Simulation summary

BLYP run on Co2MnTa in P4/mmm, no. 123, 120° spiral spin structure (remark: doubtful) finished: maximum site-projected spin moment = 1.574 μB
rev-vdW-DF2 run on Ti3MnO8 in R-3m, no. 166 finished: maximum site-projected spin moment = 2.708 μB, median optical transition energy = 5.106 eV
PBEsol+SOC run on murdochite-type MnMg6O8, uniaxially strained by +1% along [001], zero transverse strain finished: maximum site-projected spin moment = 2.751 μB, maximum magnitude of the site-projected orbital moment = 0.017 μB
optB88-vdW+SOC run on Zn3CoLa in Pm-3m, no. 221, external pressure of 15 GPa (remark: doubtful) finished: maximum site-projected spin moment = 0.003 μB